Relaxed structures from a DFT study of interstitial Si near the interface of SiO2 on Si(001) (model 3)

They can include metastable forms and reference structures, such as a clean host or a free molecule. Learned potentials proposed many of the starting structures, and made any amorphous part.

A periodic cell (H12O138Si267, charge +2), relaxed in HSE06:
417
Lattice="10.8886 10.8886 0 -10.8886 10.8886 0 0.5359 0.1607 30.0152" pbc="T T T"
O -8.045 8.185 0.184
O 2.819 8.183 0.186
O -2.571 2.704 0.296
O -2.544 13.589 0.27
Si 1.664 7.093 0.633
Si -6.925 9.306 0.647
Si -6.503 14.974 0.635
Si 1.7 17.981 0.645
Si 3.935 9.302 0.667
Si 1.303 12.142 0.734
Si -9.597 12.154 0.71
Si 4.418 14.993 0.652
Si -3.421 7.364 0.801
Si -1.725 9.083 0.765
Si -3.619 12.441 0.766
Si 7.256 12.448 0.822
Si -3.425 18.256 0.809
Si -1.732 19.973 0.77
Si -1.46 3.771 0.882
Si -1.426 14.643 0.872
Si 2.828 5.403 1.866
Si 2.851 16.298 1.883
Si -2.568 5.512 2.014
Si -5.293 8.201 1.969
Si 0.099 8.197 2
Si 5.587 8.2 1.974
Si -8.051 10.912 1.974
Si 2.834 10.906 2.01
Si -5.213 13.635 2.044
Si -2.552 16.392 1.993
Si 0.105 19.084 1.987
Si -2.573 10.837 2.098
Si 8.317 10.832 2.119
Si 5.673 13.649 2.086
Si 0.066 2.606 2.183
Si 0.07 13.48 2.203
Si 1.495 4.082 3.329
Si -6.653 6.764 3.284
Si 4.225 6.755 3.276
Si -6.657 12.266 3.328
Si 1.505 14.968 3.335
Si -3.916 4.162 3.423
Si -1.168 6.785 3.399
Si -9.425 9.566 3.352
Si -4.033 9.569 3.414
Si 1.455 9.56 3.374
Si 6.85 9.565 3.426
Si 4.229 12.269 3.354
Si -3.915 15.039 3.393
Si -1.163 17.671 3.392
Si -1.252 12.143 3.532
Si 9.646 12.152 3.526
Si -8.03 8.155 4.643
Si 0.171 5.427 4.744
Si -5.329 5.474 4.741
Si 2.856 8.147 4.65
Si -2.602 8.171 4.696
Si -8.024 13.625 4.693
Si 2.864 13.628 4.714
Si 0.176 16.316 4.746
Si -5.326 16.352 4.727
Si -2.599 19.054 4.7
Si -2.59 2.736 4.76
Si -10.734 10.845 4.821
Si 0.144 10.842 4.835
Si -5.351 10.929 4.764
Si 5.542 10.931 4.78
Si -2.598 13.623 4.756
Si -1.206 4.078 6.094
Si -3.959 6.833 6.077
Si 1.52 6.811 6.069
Si -6.71 9.521 6.056
Si -1.26 9.494 6.12
Si 4.177 9.52 6.063
Si -9.381 12.268 6.086
Si -3.974 12.281 6.107
Si 1.501 12.267 6.096
Si 6.923 12.288 6.114
Si -6.678 14.984 6.074
Si -1.207 14.963 6.092
Si 4.216 14.992 6.088
Si -3.957 17.712 6.079
Si 1.529 17.706 6.069
Si -1.251 20.39 6.113
Si -2.595 5.45 7.409
Si 2.86 5.458 7.445
Si 0.127 8.141 7.436
Si -5.328 8.193 7.429
Si 5.561 8.191 7.431
Si -8.046 10.889 7.429
Si 2.839 10.889 7.437
Si -5.327 13.637 7.448
Si -2.586 16.334 7.42
Si 0.14 19.042 7.434
Si 0.141 2.721 7.455
Si -2.608 10.9 7.451
Si 8.295 10.911 7.451
Si 0.137 13.61 7.465
Si 5.576 13.65 7.458
Si 2.871 16.358 7.455
Si 1.495 4.089 8.795
Si -1.245 6.789 8.775
Si 4.211 6.83 8.806
Si 1.463 9.532 8.783
Si -3.988 9.555 8.801
Si 6.909 9.566 8.791
Si -6.694 12.264 8.768
Si -1.243 12.252 8.818
Si 4.198 12.279 8.765
Si 9.658 12.267 8.824
Si -3.947 14.988 8.791
Si 1.508 14.981 8.795
Si 6.958 15.003 8.805
Si -1.219 17.683 8.776
Si 4.232 17.723 8.821
Si 1.48 20.426 8.791
Si 0.101 5.426 10.128
Si 5.587 5.463 10.144
Si -2.618 8.156 10.108
Si 8.292 8.174 10.091
Si -5.357 10.936 10.143
Si 5.546 10.96 10.131
Si -8.029 13.616 10.146
Si 0.145 16.334 10.136
Si 2.825 8.195 10.154
Si 0.119 10.878 10.163
Si -2.61 13.625 10.172
Si 2.872 13.628 10.156
Si 8.307 13.651 10.19
Si 5.609 16.358 10.17
Si 2.854 19.096 10.165
Si 0.14 21.788 10.164
Si 4.223 4.098 11.492
Si -3.923 6.823 11.539
Si 1.434 6.796 11.46
Si 6.949 6.836 11.478
Si -1.29 9.508 11.47
Si 9.63 9.52 11.458
Si -6.7 9.607 11.531
Si 4.166 9.627 11.475
Si -9.366 12.258 11.519
Si -4.03 12.293 11.519
Si 1.505 12.253 11.487
Si 6.873 12.329 11.512
Si -1.21 14.985 11.495
Si 4.25 14.991 11.514
Si 1.521 17.678 11.488
Si -1.197 4.102 11.573
Si 5.562 8.261 12.739
Si 8.233 10.902 12.75
Si 2.821 5.448 12.79
Si 0.032 8.102 12.813
Si -5.319 8.228 12.817
Si -2.701 10.851 12.787
Si 0.158 13.609 12.823
Si -2.565 16.366 12.836
Si 0.108 19.023 12.78
Si 0.205 2.719 12.896
Si -2.561 5.469 12.939
Si 2.83 10.942 12.926
Si -5.359 13.67 12.944
Si 2.919 16.353 12.868
Si -8.04 10.952 12.963
Si 5.563 13.685 12.974
Si 4.116 6.958 14.008
Si -1.324 12.233 14.019
Si 1.361 9.488 14.092
Si 6.881 9.586 14.149
Si 9.617 12.204 14.075
Si 1.444 20.342 14.14
Si -4.007 9.53 14.246
Si 1.57 14.942 14.172
Si -3.924 15.06 14.224
Si -1.18 17.679 14.211
Si 4.274 17.782 14.205
Si 1.617 4.08 14.275
Si 6.966 15.056 14.345
Si -1.223 6.814 14.355
Si -6.673 12.321 14.405
Si 4.173 12.328 14.352
Si 5.632 5.821 15.316
Si 8.381 8.302 15.433
Si -0.068 10.804 15.372
Si 10.917 10.778 15.417
Si 2.734 8.194 15.457
Si -2.542 13.603 15.471
Si 8.395 13.572 15.521
Si 0.234 16.302 15.501
Si 2.818 19.072 15.534
Si 0.235 5.398 15.616
Si 5.587 10.931 15.623
Si -5.134 5.762 15.656
Si -2.65 8.215 15.664
Si -5.312 10.897 15.676
Si 3.013 13.882 15.748
Si 3.106 2.974 15.879
O 1.09 0.934 16.111
O 0.989 11.835 16.081
Si 6.668 7.411 16.667
Si -0.815 14.608 16.685
Si -0.773 3.655 16.797
Si 4.292 4.79 16.819
Si 3.811 9.79 16.754
Si 1.792 6.6 16.913
Si -6.878 9.63 16.909
Si -1.535 9.813 16.911
Si 9.413 9.765 16.911
Si -3.655 12.095 16.876
Si 7.273 12.05 16.9
Si 4.198 15.526 16.866
Si 1.768 17.447 16.866
Si 0.757 12.963 17.22
O 2.28 13.533 17.231
Si 0.829 2.026 17.279
O 2.348 2.634 17.333
Si -3.987 7.121 17.264
O 8.322 10.887 17.416
O -2.57 10.996 17.444
O 2.987 16.502 17.415
O 3.115 5.729 17.466
H 2.922 10.742 17.458
H -7.786 10.569 17.624
H -1.278 15.091 17.993
Si 5.348 8.803 18.063
O -4.256 13.049 18.108
O 4.993 14.895 18.138
H -1.19 4.049 18.155
O 1.073 7.253 18.216
O -0.909 9.035 18.215
O 6.735 12.89 18.186
O 0.969 18.026 18.164
O -1.011 19.785 18.224
O -5.271 15.616 18.284
Si -5.51 8.518 18.403
O 0.223 12.192 18.536
O 0.32 1.208 18.578
Si 6.392 6.276 18.608
O -3.353 4.449 18.902
O -1.339 6.471 18.94
Si -0.295 7.72 18.948
Si 6.291 14.289 18.871
Si -0.3 18.542 18.99
Si -2.908 6.012 19.135
O 5.978 9.887 19.096
Si -4.391 14.309 19.066
O -4.875 9.793 19.247
O -1.366 17.302 19.169
O 5.201 7.356 19.3
O -2.969 14.995 19.472
O -6.114 7.512 19.558
Si -2.64 16.577 19.841
Si -0.016 12.182 20.13
Si 0.01 1.233 20.162
O -5.291 14.03 20.332
O 0.125 8.175 20.442
O 5.821 13.954 20.362
O 0.22 19.058 20.423
O 9.309 12.023 20.495
O -1.598 12.137 20.524
Si 5.675 10.38 20.625
O 0.585 2.628 20.701
O -3.152 6.278 20.728
Si -5.234 10.378 20.718
O 0.647 10.815 20.705
O -6.272 11.619 20.695
O 0.652 13.529 20.675
O -10.183 10.801 20.806
O 4.665 11.613 20.766
Si 4.798 7.508 20.988
O 3.244 13.776 21.037
O 3.292 7.026 21.194
Si -6.294 7.651 21.169
Si 4.714 13.179 21.235
O -7.744 13.718 21.158
O 4.997 9.06 21.308
O 7.058 10.787 21.291
O -3.883 10.973 21.343
Si -6.271 13.125 21.264
O 1.63 4.947 21.415
Si -0.008 9.492 21.377
O 1.639 15.848 21.394
O -2.559 16.81 21.426
Si 0.073 20.325 21.417
O 3.071 18.149 21.528
Si 1.683 3.328 21.641
O -5.924 9.184 21.565
O 9.369 9.665 21.625
O -1.586 9.763 21.622
Si 8.597 11.084 21.617
Si -2.328 11.198 21.638
Si 1.785 14.229 21.58
O 5.843 6.562 21.723
O -5.327 6.674 22.001
Si -3.842 6.072 22.189
Si 2.467 6.058 22.228
Si 2.351 16.95 22.34
Si -3.76 16.838 22.519
O -3.911 4.513 22.641
O 0.718 9.255 22.787
O -5.671 13.232 22.755
O 5.24 13.343 22.753
O 0.773 20.028 22.827
O -4.04 15.321 22.936
O 1.327 2.887 23.141
O 3.582 5.275 23.099
O 8.705 11.779 23.051
O -2.188 11.899 23.075
O 1.494 13.722 23.077
O 3.482 16.12 23.136
O 1.566 6.876 23.258
O -3.092 6.9 23.359
O 1.325 17.554 23.422
Si 6.21 14.334 23.601
O -3.406 17.807 23.738
H 1.929 14.123 23.835
Si -4.829 14.174 23.766
H 1.689 3.349 23.903
Si 0.729 8.097 23.91
Si 0.616 18.894 23.97
O -0.75 7.591 24.234
O -0.939 18.561 24.179
O 7.215 13.399 24.444
Si 8.105 12.053 24.521
Si -2.794 12.02 24.563
O -3.811 13.276 24.612
Si 3.847 5.07 24.68
Si -2.215 7.135 24.702
O 5.324 15.167 24.663
Si 3.926 15.959 24.671
O -5.816 14.927 24.785
O -3.606 10.664 24.922
Si -2.29 18.094 24.89
O 7.232 10.755 24.979
O 1.414 8.64 25.245
O 2.525 4.352 25.287
O 4.171 6.499 25.331
O 2.735 15.068 25.32
O 1.251 19.405 25.344
O 4.081 17.403 25.352
O -2.106 5.732 25.512
O -1.556 12.313 25.549
O 9.355 12.312 25.505
O -2.074 16.682 25.646
O -2.832 8.282 25.678
O -5.37 8.73 25.74
O 5.536 8.758 25.759
H -8.149 10.522 25.751
O 8.085 8.39 25.861
H 2.901 10.573 25.906
Si -3.929 9.452 25.951
Si 6.943 9.537 26.017
O 0.763 2.663 26.215
O 0.773 13.548 26.183
Si -6.324 7.612 26.438
Si 4.615 7.6 26.44
Si 2.198 9.402 26.441
Si 2.108 20.267 26.419
Si 2.017 3.585 26.631
Si 2.051 14.422 26.634
Si -0.731 2.196 26.669
Si -0.705 13.082 26.682
O -1.538 3.559 27.027
Si -1.898 5.143 27.007
O 3.291 8.328 27.019
O -7.627 8.383 27.009
O -1.494 14.452 27.069
Si -1.853 16.033 27.111
O -7.675 13.567 27.207
O 3.147 13.477 27.337
O -3.931 10.136 27.429
O 5.319 15.017 27.441
O 6.929 10.183 27.496
O -5.454 14.993 27.456
O -5.505 6.799 27.581
O 5.451 6.782 27.565
O 1.144 9.896 27.567
O 1.666 15.625 27.626
O 1.118 20.819 27.574
O 1.651 4.728 27.693
O -0.678 5.984 27.693
O -3.271 5.364 27.818
O -5.514 12.289 27.76
O 5.385 12.325 27.788
O -0.645 16.881 27.792
O -0.495 12.007 27.877
O 10.338 12.014 27.873
O -3.213 16.241 27.941
Si -6.271 13.697 27.994
Si 4.581 13.698 28.041
Si 6.041 16.308 28.125
Si -4.802 16.302 28.162
Si -4.706 11.084 28.496
Si 0.58 5.514 28.605
Si 0.182 10.707 28.586
Si 11.028 10.724 28.588
Si 6.147 11.118 28.556
Si 0.648 16.374 28.624
O -0.925 9.691 29.201
O 9.932 9.696 29.204
O 1.376 6.721 29.322
O -5.741 10.159 29.327
O 1.456 17.574 29.329
H -3.169 7.272 29.387
O 5.087 10.19 29.35
H -3.186 18.192 29.394
O -3.642 11.806 29.469
O 7.203 11.81 29.546
O -6.509 14.014 29.568
O 4.397 14.016 29.617
H 2.359 2.344 29.715
O -0.006 4.469 29.67
O 0.093 15.305 29.688
O 5.809 16.21 29.731
H 2.379 13.24 29.765
O -5.114 16.226 29.751
O -9.943 11.209 29.896
O 0.995 11.189 29.892

A periodic cell (H12O138Si267, charge +1, net moment 1 μB), relaxed in HSE06:
417
Lattice="10.8886 10.8886 0 -10.8886 10.8886 0 0.5359 0.1607 30.0152" pbc="T T T"
O -8.041 8.188 0.194
O 2.818 8.185 0.174
O -2.574 2.709 0.296
O -2.537 13.588 0.276
Si 1.667 7.09 0.62
Si -6.469 14.973 0.644
Si -6.927 9.313 0.659
Si 3.937 9.302 0.652
Si -9.592 12.149 0.707
Si 4.424 14.995 0.67
Si 1.709 17.983 0.663
Si -3.421 7.366 0.801
Si -1.725 9.086 0.762
Si 1.297 12.158 0.756
Si -3.61 12.44 0.78
Si 7.254 12.456 0.828
Si -3.419 18.253 0.799
Si -1.728 19.976 0.769
Si -1.46 3.773 0.882
Si -1.413 14.635 0.882
Si 2.84 5.402 1.853
Si 2.858 16.301 1.898
Si -2.569 5.513 2.014
Si -5.291 8.204 1.972
Si 0.101 8.194 1.989
Si 5.588 8.197 1.958
Si -8.052 10.915 1.986
Si 2.835 10.902 2.002
Si -2.545 16.392 1.986
Si 0.107 19.088 1.993
Si -2.565 10.834 2.107
Si 8.315 10.833 2.118
Si -5.201 13.631 2.062
Si 5.675 13.649 2.099
Si 0.062 2.598 2.178
Si 0.073 13.487 2.229
Si 1.499 4.079 3.316
Si -6.647 6.767 3.294
Si 4.228 6.755 3.268
Si -6.655 12.266 3.337
Si 1.506 14.976 3.347
Si -3.915 4.164 3.429
Si -1.166 6.786 3.394
Si -9.427 9.569 3.361
Si -4.03 9.569 3.418
Si 1.457 9.556 3.365
Si 6.845 9.561 3.416
Si 4.225 12.263 3.351
Si -3.903 15.042 3.397
Si -1.164 17.671 3.39
Si -1.248 12.14 3.542
Si 9.641 12.152 3.529
Si 2.857 8.144 4.642
Si -8.032 8.154 4.648
Si 0.173 5.424 4.736
Si -5.329 5.471 4.75
Si -2.599 8.168 4.697
Si -8.028 13.626 4.693
Si 2.859 13.62 4.711
Si 0.17 16.318 4.749
Si -5.325 16.352 4.721
Si -2.607 19.051 4.692
Si -2.596 2.734 4.765
Si 0.15 10.834 4.833
Si -5.35 10.926 4.768
Si 5.535 10.922 4.773
Si -2.595 13.621 4.76
Si 0.147 21.734 4.826
Si -1.208 4.079 6.09
Si -3.954 6.829 6.08
Si 1.521 6.811 6.062
Si -6.709 9.519 6.059
Si -1.257 9.492 6.117
Si 4.171 9.516 6.061
Si -9.387 12.271 6.087
Si -3.974 12.282 6.107
Si 1.501 12.262 6.096
Si 6.91 12.28 6.109
Si -6.679 14.986 6.07
Si -1.208 14.961 6.096
Si 4.205 14.982 6.083
Si -3.962 17.711 6.078
Si 1.521 17.703 6.068
Si -1.263 20.383 6.108
Si -2.593 5.447 7.417
Si 2.86 5.461 7.44
Si 0.131 8.143 7.431
Si -5.327 8.185 7.428
Si 5.552 8.187 7.43
Si -8.052 10.886 7.424
Si -2.605 10.899 7.445
Si 2.836 10.883 7.439
Si 8.277 10.899 7.444
Si -5.33 13.638 7.443
Si -2.595 16.329 7.417
Si 2.857 16.345 7.446
Si 0.124 19.032 7.427
Si 0.131 2.724 7.454
Si 0.134 13.603 7.463
Si 5.554 13.633 7.452
Si 1.489 4.097 8.788
Si -1.233 6.794 8.774
Si 4.206 6.83 8.81
Si -3.981 9.55 8.79
Si 1.461 9.532 8.789
Si 6.895 9.557 8.796
Si -1.244 12.25 8.818
Si -6.699 12.265 8.758
Si 4.187 12.264 8.779
Si 9.636 12.262 8.805
Si -3.955 14.987 8.791
Si 1.496 14.972 8.796
Si 6.932 14.989 8.785
Si -1.232 17.675 8.777
Si 4.22 17.708 8.801
Si 1.465 20.417 8.772
Si 2.852 2.731 10.128
Si 0.114 5.442 10.135
Si 5.58 5.459 10.147
Si -2.605 8.161 10.105
Si 8.272 8.157 10.094
Si -5.356 10.928 10.119
Si 11.006 10.889 10.133
Si 0.126 16.318 10.138
Si 2.837 19.076 10.135
Si 2.822 8.196 10.162
Si 0.116 10.881 10.17
Si 5.532 10.938 10.15
Si -2.614 13.621 10.167
Si 2.853 13.617 10.162
Si 8.264 13.632 10.165
Si 5.587 16.341 10.152
Si 9.611 9.518 11.437
Si 1.496 1.364 11.468
Si -1.245 4.104 11.502
Si 4.21 4.095 11.485
Si -3.934 6.813 11.493
Si 1.458 6.803 11.493
Si 6.938 6.823 11.498
Si -1.278 9.508 11.486
Si -6.713 9.588 11.478
Si 4.162 9.602 11.507
Si -4.033 12.282 11.499
Si 1.489 12.256 11.512
Si 6.855 12.31 11.529
Si -1.235 14.982 11.513
Si 4.235 14.974 11.515
Si 1.504 17.669 11.474
Si 0.133 2.718 12.793
Si 2.848 5.449 12.825
Si 0.052 8.118 12.847
Si -5.322 8.216 12.758
Si 5.548 8.222 12.783
Si -2.707 10.854 12.785
Si 8.215 10.869 12.76
Si 0.086 19.018 12.75
Si -2.588 5.461 12.891
Si -8.058 10.932 12.883
Si 2.825 10.943 12.938
Si -5.371 13.645 12.909
Si 0.127 13.611 12.852
Si -2.592 16.347 12.873
Si 2.9 16.345 12.858
Si 5.534 13.672 12.989
Si 9.597 12.222 14.029
Si 4.189 6.893 14.123
Si 1.401 9.495 14.147
Si -1.346 12.224 14.063
Si 1.426 20.355 14.08
Si 1.491 4.067 14.158
Si -4.028 9.509 14.203
Si 6.868 9.563 14.176
Si -3.985 15.03 14.241
Si 1.542 14.959 14.196
Si -1.216 17.722 14.208
Si 4.286 17.775 14.154
Si -1.261 6.794 14.311
Si -6.725 12.296 14.315
Si 6.956 15.059 14.32
Si 4.156 12.31 14.388
Si 10.876 10.773 15.348
Si -0.066 10.803 15.403
Si 2.84 19.092 15.438
Si 5.642 5.69 15.51
Si 2.779 8.182 15.495
Si 8.296 8.241 15.498
Si -2.634 13.575 15.514
Si 8.369 13.566 15.491
Si 0.23 16.388 15.509
Si 2.964 2.973 15.645
Si 0.168 5.38 15.566
Si -5.137 5.77 15.631
Si -2.673 8.19 15.62
Si -5.354 10.875 15.595
Si 5.575 10.903 15.638
Si 2.973 13.881 15.764
O 0.902 11.911 16.132
O 1.011 0.82 16.21
Si -0.874 14.671 16.598
Si -0.802 3.626 16.771
Si 4.092 4.611 16.791
Si 9.4 9.774 16.839
Si 4.197 15.525 16.833
Si 1.836 17.528 16.839
Si 1.723 6.587 16.851
Si 6.932 7.037 16.913
Si 4.082 9.545 16.854
Si -6.896 9.628 16.864
Si -1.55 9.763 16.885
Si -3.738 11.993 16.898
Si 7.258 12.043 16.875
O 2.315 2.629 17.162
Si 0.82 2.012 17.285
Si -4.01 7.142 17.256
Si 0.699 13.023 17.284
O 2.211 13.606 17.26
O 2.947 5.633 17.37
O -2.615 10.911 17.406
O 8.352 10.92 17.379
O 3.008 16.529 17.38
H -7.821 10.569 17.549
H 3.224 10.435 17.69
H -1.449 15.516 17.865
H -1.24 4.035 18.116
O -6.151 14.745 18.076
O 4.985 14.888 18.103
O 1.016 7.244 18.161
O -0.964 9.003 18.212
O -4.412 12.719 18.196
O 6.732 12.888 18.167
O 1.218 18.261 18.154
O -0.818 19.949 18.155
Si 5.523 8.434 18.3
Si -2.836 16.42 18.326
Si -5.544 8.545 18.397
O 0.137 12.269 18.582
O 0.463 1.333 18.713
Si -4.91 14.107 18.847
Si 6.277 14.283 18.847
O -3.681 15.155 18.811
O -3.377 4.452 18.882
O -1.367 6.439 18.917
Si -0.327 7.689 18.929
Si -2.935 6.01 19.12
O 6.116 9.756 19.094
Si 0.219 19.109 19.064
O -4.995 9.839 19.268
O 4.959 7.446 19.477
O -6.112 7.499 19.535
O -0.611 18.073 20.01
O 1.018 20.032 20.108
Si -0.074 12.161 20.178
Si -2.122 17.581 20.184
Si 0.118 1.644 20.26
O 5.794 13.973 20.337
O 0.078 8.137 20.429
O -5.29 13.923 20.382
O 0.593 3.139 20.565
Si 5.887 10.354 20.593
O -1.656 12.118 20.558
O 9.421 12.354 20.563
O -3.171 6.284 20.714
O 0.586 10.77 20.682
O 4.815 11.556 20.709
Si -5.325 10.385 20.765
O 0.624 13.466 20.776
O -6.382 11.605 20.857
O 3.241 13.635 21.03
Si -6.315 7.617 21.145
Si 4.923 7.61 21.094
O 7.285 10.908 21.12
O -9.998 11.469 21.23
Si 4.747 13.106 21.199
O 3.111 2.909 21.262
O 1.845 5.257 21.334
Si -6.322 13.148 21.348
Si -0.06 9.447 21.366
O 9.703 9.888 21.379
O -3.947 10.934 21.384
O 1.666 15.755 21.417
Si 0.448 20.811 21.413
O 5.383 9.106 21.494
Si 8.784 11.222 21.538
O 3.053 18.075 21.463
Si 1.716 3.657 21.598
O 3.415 7.387 21.597
O -5.985 9.146 21.577
O -1.638 9.727 21.617
Si 1.816 14.139 21.622
O -2.367 16.897 21.614
O 5.931 6.529 21.739
Si -2.388 11.16 21.655
O -5.345 6.65 21.99
Si -3.854 6.065 22.174
Si 2.327 16.919 22.322
Si 2.576 6.252 22.365
O -3.912 4.504 22.616
Si -3.699 16.84 22.561
O 5.262 13.305 22.72
O 0.677 9.217 22.772
O -5.702 13.288 22.833
O 0.924 20.163 22.801
O -3.925 15.298 22.935
O 1.161 3.308 23.067
O 8.808 11.698 23.068
O -2.21 11.848 23.097
O 1.579 13.652 23.135
O 3.62 5.313 23.172
O 3.453 16.144 23.175
O 1.255 17.609 23.307
O -3.108 6.889 23.356
O 1.57 6.879 23.444
Si 6.224 14.304 23.561
Si -4.778 14.212 23.782
O -3.42 17.791 23.83
H 1.642 3.567 23.858
H 2.019 14.079 23.875
Si 0.62 18.982 23.873
Si 0.698 8.131 23.965
O -0.963 18.733 24.058
O -0.785 7.625 24.28
O 7.262 13.378 24.375
Si 8.144 12.03 24.495
Si -2.8 12.009 24.584
O -3.798 13.274 24.636
O 5.329 15.121 24.635
Si 3.905 5.091 24.737
Si -2.245 7.13 24.708
Si 3.946 15.939 24.684
O -5.695 15.03 24.82
Si -2.232 18.164 24.871
O -3.619 10.661 24.961
O 7.24 10.76 24.97
O 2.614 4.304 25.324
O 1.342 8.771 25.28
O 2.758 15.05 25.341
O 1.249 19.393 25.29
O 4.149 6.524 25.411
O 4.129 17.372 25.379
O -2.124 5.723 25.512
O 9.365 12.304 25.512
O -1.557 12.311 25.566
O -1.869 16.781 25.631
O -2.887 8.254 25.696
H -8.139 10.491 25.746
O -5.408 8.751 25.778
O 5.562 8.765 25.802
O 8.132 8.429 25.88
H 2.897 10.654 25.921
Si -3.953 9.447 25.979
Si 6.968 9.554 26.024
O 0.772 2.66 26.206
O 0.772 13.543 26.189
Si 2.09 20.239 26.391
Si -6.334 7.603 26.462
Si 4.602 7.644 26.487
Si 2.187 9.489 26.456
Si 2.033 3.562 26.643
Si 2.039 14.429 26.646
Si -0.721 2.195 26.666
Si -0.716 13.106 26.686
O -1.533 3.555 27.027
Si -1.902 5.138 27.004
O -7.669 8.339 27.004
O 3.278 8.407 27.02
O -1.484 14.497 27.044
Si -1.83 16.085 27.09
O -7.696 13.524 27.268
O 3.122 13.495 27.384
O -3.934 10.123 27.46
O 6.954 10.22 27.497
O -5.519 15.023 27.469
O 5.3 15.032 27.453
O 1.088 20.797 27.535
O -5.506 6.813 27.618
O 5.394 6.824 27.645
O 1.161 9.981 27.609
O 1.623 15.654 27.597
O 1.647 4.718 27.687
O -0.683 5.98 27.69
O -3.275 5.355 27.822
O -5.487 12.307 27.767
O 5.372 12.339 27.791
O -3.258 16.286 27.8
O 10.352 12.022 27.878
O -0.523 12.055 27.908
O -0.687 16.899 27.907
Si -6.276 13.695 28.017
Si 4.57 13.71 28.058
Si 6.04 16.314 28.14
Si -4.824 16.323 28.151
Si -4.704 11.09 28.512
Si 0.579 5.509 28.597
Si 11.038 10.719 28.573
Si 0.16 10.755 28.612
Si 6.146 11.133 28.552
Si 0.643 16.371 28.656
O -0.938 9.709 29.199
O 9.94 9.706 29.207
O 1.379 6.718 29.309
O -5.757 10.18 29.339
O 5.091 10.189 29.336
H -3.172 7.273 29.388
O 1.471 17.561 29.352
H -3.168 18.18 29.382
O -3.638 11.8 29.49
O 7.188 11.829 29.553
O -6.483 14 29.596
O 4.402 14.018 29.637
H 2.369 2.361 29.736
O -0.005 4.473 29.672
O 0.139 15.269 29.712
O 5.819 16.207 29.747
H 2.376 13.24 29.776
O -5.048 16.197 29.755
O -9.897 11.195 29.864
O 0.937 11.226 29.943
